DFT results

Crystal	System	Theory	Remark	Result
loss of one H atom from adsorbed CH₃NCH to the surface, forming CH₂NCH* and H*, on Si-terminated CoSi₂(111)	-	harmonic transition-state theory on rev-vdW-DF2	this method missed its lab check on barriers	log10 of the forward rate constant in s⁻¹ (200 °C) -0.5; log10 of the forward rate constant in s⁻¹ (300 °C) 1.7; log10 of the forward rate constant in s⁻¹ (400 °C) 3.2; log10 of the backward rate constant in s⁻¹ (300 °C, per site at unit coverages) 7.6
cyclo[CH(O)CH₂CH₂CHCHCH₂CH₂CH]* + O* → cyclo[CCH₂CH₂CH(O)CHCH₂CH₂CH]* + OH* on Rh(211)	-	harmonic transition-state theory on RPBE//rev-vdW-DF2	-	log10 of the forward rate constant in s⁻¹ (200 °C, per site at unit coverages) -0.6; log10 of the forward rate constant in s⁻¹ (300 °C, per site at unit coverages) 1.7; log10 of the forward rate constant in s⁻¹ (400 °C, per site at unit coverages) 3.4; log10 of the backward rate constant in s⁻¹ (300 °C, per site at unit coverages) -1.2
hydrogen transfer from adsorbed CH₃CHCH to the Si-terminated (101̄1) surface of hexagonal MoSi₂ to form adsorbed CH₂CHCH	-	harmonic transition-state theory on rev-vdW-DF2	this method missed its lab check on barriers	log10 of the forward rate constant in s⁻¹ (200 °C) 1.4; log10 of the forward rate constant in s⁻¹ (300 °C) 3.4; log10 of the forward rate constant in s⁻¹ (400 °C) 4.8; log10 of the backward rate constant in s⁻¹ (300 °C, per site at unit coverages) 3.1
the reaction Al(CH3CH(CH2)CH3)(Cp)* → Al(Cp)* + CH3CH(CH2)CH3* on Al/Sc-terminated Al3Sc(111)	-	harmonic transition-state theory on rev-vdW-DF2	this method missed its lab check on barriers	log10 of the forward rate constant in s⁻¹ (200 °C) 5.5; log10 of the forward rate constant in s⁻¹ (300 °C) 6.7; log10 of the forward rate constant in s⁻¹ (400 °C) 7.6; log10 of the backward rate constant in s⁻¹ (300 °C, per site at unit coverages) 6.2
cyclo[C(CHC)CH(O)CHCHCHCH]* + O* → cyclo[C(CHC)CH(O)CCHCHCH]* + OH* on Ru(101̄5)	-	harmonic transition-state theory on optB88-vdW//rev-vdW-DF2	the same calculation in rev-vdW-DF2 missed its lab check on barriers	log10 of the forward rate constant in s⁻¹ (200 °C, per site at unit coverages) -6.6; log10 of the forward rate constant in s⁻¹ (300 °C, per site at unit coverages) -3.3; log10 of the forward rate constant in s⁻¹ (400 °C, per site at unit coverages) -0.9; log10 of the backward rate constant in s⁻¹ (300 °C, per site at unit coverages) 4.2
surface dissociation step CHNH* + * → HCN* + H* on N/Ti-terminated TiN(100)	-	harmonic transition-state theory on r2SCAN+rVV10//rev-vdW-DF2	the same calculation in rev-vdW-DF2 missed its lab check on barriers	log10 of the forward rate constant in s⁻¹ (200 °C) -2.0; log10 of the forward rate constant in s⁻¹ (300 °C) 0.7; log10 of the forward rate constant in s⁻¹ (400 °C) 2.7; log10 of the backward rate constant in s⁻¹ (300 °C, per site at unit coverages) 6.3
surface dissociation step CoI₂* + * → CoI* + I* on Co/Si-terminated CoSi(100)	-	harmonic transition-state theory on RPBE//rev-vdW-DF2	-	log10 of the forward rate constant in s⁻¹ (200 °C) 6.7; log10 of the forward rate constant in s⁻¹ (300 °C) 7.7; log10 of the forward rate constant in s⁻¹ (400 °C) 8.4; log10 of the backward rate constant in s⁻¹ (300 °C, per site at unit coverages) 10.7
CCN* dissociation into CN* and C* on the Al/Ni-terminated NiAl(110) surface	-	harmonic transition-state theory on rev-vdW-DF2	this method missed its lab check on barriers	log10 of the forward rate constant in s⁻¹ (200 °C) -0.8; log10 of the forward rate constant in s⁻¹ (300 °C) 1.7; log10 of the forward rate constant in s⁻¹ (400 °C) 3.4; log10 of the backward rate constant in s⁻¹ (300 °C, per site at unit coverages) 0.8
reaction cyclo[C(CH2CH3)CH2CH2CHCH]* → EtCpH* + H* on Co(0001)	EtCpH: 1-ethylcyclopentadiene	harmonic transition-state theory on rev-vdW-DF2	this method missed its lab check on barriers	log10 of the forward rate constant in s⁻¹ (200 °C) 11.2; log10 of the forward rate constant in s⁻¹ (300 °C) 11.5; log10 of the forward rate constant in s⁻¹ (400 °C) 11.8; log10 of the backward rate constant in s⁻¹ (300 °C, per site at unit coverages) 7.5
the reaction SiO* → O* + Si* on Si-terminated NiSi2(111)	-	harmonic transition-state theory on optB88-vdW//rev-vdW-DF2	the same calculation in rev-vdW-DF2 missed its lab check on barriers	log10 of the forward rate constant in s⁻¹ (200 °C) -2.9; log10 of the forward rate constant in s⁻¹ (300 °C) -0.1; log10 of the forward rate constant in s⁻¹ (400 °C) 1.9; log10 of the backward rate constant in s⁻¹ (300 °C, per site at unit coverages) 7.8; log10 of the reaction probability per collision from the gas (300 °C) 0.0
reaction Al(N(CH3)2)(CH3)* → Al(N(CH3)2)* + CH3* on Mo(111)	-	harmonic transition-state theory on rev-vdW-DF2	this method missed its lab check on barriers	log10 of the forward rate constant in s⁻¹ (200 °C) 9.7; log10 of the forward rate constant in s⁻¹ (300 °C) 10.4; log10 of the forward rate constant in s⁻¹ (400 °C) 11.0; log10 of the backward rate constant in s⁻¹ (300 °C, per site at unit coverages) 9.5
reaction AlH(CH3CH(CH3)O)* → Al(CH3CH(CH3)O)* + H* on Al-terminated γ-TiAl(110)	-	harmonic transition-state theory on optB88-vdW//rev-vdW-DF2	the same calculation in rev-vdW-DF2 missed its lab check on barriers	log10 of the forward rate constant in s⁻¹ (200 °C) 7.6; log10 of the forward rate constant in s⁻¹ (300 °C) 8.5; log10 of the forward rate constant in s⁻¹ (400 °C) 9.2; log10 of the backward rate constant in s⁻¹ (300 °C, per site at unit coverages) 8.4
CH₃O_ads → HCHO_ads + H_ads on silicon-terminated TiSi₂(111) with the C54 structure	-	harmonic transition-state theory on r2SCAN+rVV10//rev-vdW-DF2	the same calculation in rev-vdW-DF2 missed its lab check on barriers	log10 of the forward rate constant in s⁻¹ (200 °C) -1.1; log10 of the forward rate constant in s⁻¹ (300 °C) 1.2; log10 of the forward rate constant in s⁻¹ (400 °C) 2.9; log10 of the backward rate constant in s⁻¹ (300 °C, per site at unit coverages) 4.6
the reaction cyclo[CH(SiCl3)CHCHCHCH]* → cyclo[CH(SiCl2)CHCHCHCH]* + Cl* on Ni/Si-terminated NiSi(111)	-	harmonic transition-state theory on optB88-vdW//rev-vdW-DF2	the same calculation in rev-vdW-DF2 missed its lab check on barriers	log10 of the forward rate constant in s⁻¹ (200 °C) 1.5; log10 of the forward rate constant in s⁻¹ (300 °C) 3.5; log10 of the forward rate constant in s⁻¹ (400 °C) 4.9; log10 of the backward rate constant in s⁻¹ (300 °C, per site at unit coverages) -5.9; log10 of the reaction probability per collision from the gas (300 °C) -0.2
reaction BOCH(CH2N(CH3)2)(CH3)* → dmap* + B* on Cu(111)	dmap: 1-dimethylamino-2-propoxide	harmonic transition-state theory on rev-vdW-DF2	this method missed its lab check on barriers	log10 of the forward rate constant in s⁻¹ (200 °C) -16.1; log10 of the forward rate constant in s⁻¹ (300 °C) -11.1; log10 of the forward rate constant in s⁻¹ (400 °C) -7.6; log10 of the backward rate constant in s⁻¹ (300 °C, per site at unit coverages) 6.9
breakdown of CCN already adsorbed on Al-terminated Al₃Ti(110) into CN* and adsorbed C	-	harmonic transition-state theory on RPBE//rev-vdW-DF2	a much lower path may exist	log10 of the forward rate constant in s⁻¹ (200 °C) -8.7; log10 of the forward rate constant in s⁻¹ (300 °C) -4.8; log10 of the forward rate constant in s⁻¹ (400 °C) -2.2; log10 of the backward rate constant in s⁻¹ (300 °C, per site at unit coverages) 6.8
dissociation of adsorbed AlH₂(N(CH₃)₃) into adsorbed AlH(N(CH₃)₃) and an adsorbed H atom on the Al/Rh-terminated (110) surface of RhAl	-	harmonic transition-state theory on r2SCAN+rVV10//rev-vdW-DF2	the same calculation in rev-vdW-DF2 missed its lab check on barriers	log10 of the forward rate constant in s⁻¹ (200 °C) 12.6; log10 of the forward rate constant in s⁻¹ (300 °C) 12.7; log10 of the forward rate constant in s⁻¹ (400 °C) 12.8; log10 of the backward rate constant in s⁻¹ (300 °C, per site at unit coverages) 10.4
the reaction SiCl2OCH(CH2N(CH3)2)(CH3)* → dmap* + SiCl2* on Ni-terminated δ-Ni2Si(100) (axes b < a < c)	dmap: 1-dimethylamino-2-propoxide	harmonic transition-state theory on r2SCAN+rVV10//rev-vdW-DF2	the same calculation in rev-vdW-DF2 missed its lab check on barriers; the barrier may be too low, as DFT didn't follow the whole path	log10 of the forward rate constant in s⁻¹ (200 °C) -1.4; log10 of the forward rate constant in s⁻¹ (300 °C) 1.1; log10 of the forward rate constant in s⁻¹ (400 °C) 2.8; log10 of the backward rate constant in s⁻¹ (300 °C, per site at unit coverages) 4.1
reaction N2H4* → 2 NH2* on Ir(111) precovered with 1.2 (MeCp) per nm²	1.61 nm² cell	harmonic transition-state theory on r2SCAN+rVV10//rev-vdW-DF2	the same calculation in rev-vdW-DF2 missed its lab check on clean surfaces' barriers	log10 of the forward rate constant in s⁻¹ (200 °C) 9.2; log10 of the forward rate constant in s⁻¹ (300 °C) 9.7; log10 of the forward rate constant in s⁻¹ (400 °C) 10.0; log10 of the backward rate constant in s⁻¹ (300 °C, per site at unit coverages) -0.2
elementary step Ta(CH₃)₃Cl₂* → Ta(CH₂)(CH₃)₂Cl₂* + H* on the N-terminated (101̄1) surface of ε-phase TaN	-	harmonic transition-state theory on rev-vdW-DF2	this method missed its lab check on barriers; it probably has a faster way to split	log10 of the forward rate constant in s⁻¹ (200 °C) 9.7; log10 of the forward rate constant in s⁻¹ (300 °C) 10.3; log10 of the forward rate constant in s⁻¹ (400 °C) 10.7; log10 of the backward rate constant in s⁻¹ (300 °C, per site at unit coverages) -1.8; log10 of the reaction probability per collision from the gas (300 °C) 0.0
the reaction C2H5* → CH3* + CH2* on Mo/N-terminated β-Mo2N(001)	-	harmonic transition-state theory on optB88-vdW//rev-vdW-DF2	the same calculation in rev-vdW-DF2 missed its lab check on barriers	log10 of the forward rate constant in s⁻¹ (200 °C) 2.0; log10 of the forward rate constant in s⁻¹ (300 °C) 4.0; log10 of the forward rate constant in s⁻¹ (400 °C) 5.4; log10 of the backward rate constant in s⁻¹ (300 °C, per site at unit coverages) 2.0
loss of one Cl atom from adsorbed SiCl(CH₃)₃ to the W(110) surface, leaving Si(CH₃)₃* and Cl*	-	harmonic transition-state theory on RPBE//rev-vdW-DF2	the reactant is unbound in this method, so this means little	log10 of the forward rate constant in s⁻¹ (200 °C) 4.8; log10 of the forward rate constant in s⁻¹ (300 °C) 6.1; log10 of the forward rate constant in s⁻¹ (400 °C) 7.0
reaction Al(N(CH3)2)Cl2* → Al(N(CH3)2)Cl* + Cl* on Al-terminated θ-CuAl2(001)	-	harmonic transition-state theory on optB88-vdW//rev-vdW-DF2	the same calculation in rev-vdW-DF2 missed its lab check on barriers	log10 of the forward rate constant in s⁻¹ (200 °C) 9.8; log10 of the forward rate constant in s⁻¹ (300 °C) 10.3; log10 of the forward rate constant in s⁻¹ (400 °C) 10.7; log10 of the backward rate constant in s⁻¹ (300 °C, per site at unit coverages) 9.3; log10 of the reaction probability per collision from the gas (300 °C) 0.0
the reaction AlH(CH3)2* + IrCl(CO)3* → AlH(CH3)2Cl* + Ir(CO)3* on Al/Ir-terminated IrAl(110)	-	harmonic transition-state theory on rev-vdW-DF2	this method missed its lab check on barriers; a bond is so stretched that an adsorbate may be little more than its pieces; the barrier may be far too high, as the path may not begin at the reactant's lowest pose; only an estimate, as no saddle converged	log10 of the forward rate constant in s⁻¹ (200 °C, per site at unit coverages) 4.0; log10 of the forward rate constant in s⁻¹ (300 °C, per site at unit coverages) 5.5; log10 of the forward rate constant in s⁻¹ (400 °C, per site at unit coverages) 6.5; log10 of the backward rate constant in s⁻¹ (300 °C, per site at unit coverages) -0.5
reaction (Cp)* → CHCHCHCHCH* on Si-terminated TaSi2(10-12)	-	harmonic transition-state theory on r2SCAN+rVV10//rev-vdW-DF2	the same calculation in rev-vdW-DF2 missed its lab check on barriers	log10 of the forward rate constant in s⁻¹ (200 °C) 1.6; log10 of the forward rate constant in s⁻¹ (300 °C) 3.5; log10 of the forward rate constant in s⁻¹ (400 °C) 4.9; log10 of the backward rate constant in s⁻¹ (300 °C) 2.0
SiF₂N(CH₃)₂_ad → SiFN(CH₃)₂_ad + F_ad on IrSi (011) (Si-terminated, axes b < a < c)	-	harmonic transition-state theory on r2SCAN+rVV10//rev-vdW-DF2	the same calculation in rev-vdW-DF2 missed its lab check on barriers	log10 of the forward rate constant in s⁻¹ (200 °C) 5.3; log10 of the forward rate constant in s⁻¹ (300 °C) 6.6; log10 of the forward rate constant in s⁻¹ (400 °C) 7.5; log10 of the backward rate constant in s⁻¹ (300 °C, per site at unit coverages) 4.6
the reaction P2* → 2 P* on Al-terminated RuAl(100)	-	harmonic transition-state theory on r2SCAN+rVV10//rev-vdW-DF2	the same calculation in rev-vdW-DF2 missed its lab check on barriers	log10 of the forward rate constant in s⁻¹ (200 °C) 13.0; log10 of the forward rate constant in s⁻¹ (300 °C) 13.1; log10 of the forward rate constant in s⁻¹ (400 °C) 13.0; log10 of the backward rate constant in s⁻¹ (300 °C, per site at unit coverages) 1.5
H₂O(a) + I(a) → HI(a) + OH(a) on tetragonal WSi₂(112) (Si-terminated)	-	harmonic transition-state theory on optB88-vdW//rev-vdW-DF2	the same calculation in rev-vdW-DF2 missed its lab check on barriers; a lower minimum lies just before the saddle	log10 of the forward rate constant in s⁻¹ (200 °C, per site at unit coverages) 11.0; log10 of the forward rate constant in s⁻¹ (300 °C, per site at unit coverages) 11.1; log10 of the forward rate constant in s⁻¹ (400 °C, per site at unit coverages) 11.3
Hf(HCl)N* formation from Hf(NH)Cl* on Hf/N-terminated HfN(100)	-	harmonic transition-state theory on r2SCAN+rVV10//rev-vdW-DF2	the same calculation in rev-vdW-DF2 missed its lab check on barriers; the program warned about an electronic state; probably too high; no saddle, and the path may rise further; a reactant or product has no intact minimum	log10 of the forward rate constant in s⁻¹ (200 °C) -21.9; log10 of the forward rate constant in s⁻¹ (300 °C) -15.6; log10 of the forward rate constant in s⁻¹ (400 °C) -11.1
reaction SiH* → H* + Si* on Si-terminated TiSi(210) (axes b < c < a)	-	harmonic transition-state theory on rev-vdW-DF2	this method missed its lab check on barriers	log10 of the forward rate constant in s⁻¹ (200 °C) 10.8; log10 of the forward rate constant in s⁻¹ (300 °C) 11.2; log10 of the forward rate constant in s⁻¹ (400 °C) 11.5; log10 of the backward rate constant in s⁻¹ (300 °C, per site at unit coverages) 10.3